Task: estimate the r2SCAN result for orthorhombic N₂NbTa [Pmma, #51] (-1% uniaxial deformation along [010]).
Answer: density of states within about 0.2 eV of the Fermi level 0.158 states/eV per atom, energy relative to the unstrained cell 1.672 meV/atom and uniaxial stress, positive in tension -5.354 GPa